Computed values

* NaAlSe2 (#122), +1.6% uniaxial strain along [110]: r2SCAN meta-GGA hole mass (harmonic mean over directions) 0.635 m_e, energy relative to the unstrained cell 0.219 meV/atom, uniaxial stress, positive in tension 0.163 GPa
* C4O2Se4 (#14): rVV10 hole mass (harmonic mean over directions) 2.492 m_e
* Al2B6N5P3 (#156): DFT-LDA (remark: doubtful: the gap is so narrow that the bands may be inverted) hole mass (harmonic mean over directions) 0.384 m_e
* C6I6 (#14), -0.75% biaxial strain in the (001) plane: DFT-LDA hole mass (harmonic mean over directions) 2.365 m_e
* Zn2SSe (Cm): DFT-LDA hole mass (harmonic mean over directions) 0.382 m_e
* paratellurite (TeO2), +3% biaxial strain in the (001) plane: HSE06 hybrid DFT (remark: doubtful: two programs disagree under PBEsol) hole mass (harmonic mean over directions) 5.191 m_e
* InCuTiCl6 (#149): r2SCAN meta-GGA hole mass (harmonic mean over directions) 1.163 m_e
* Zn7HgSe7Te (#156): r2SCAN meta-GGA hole mass (harmonic mean over directions) 0.330 m_e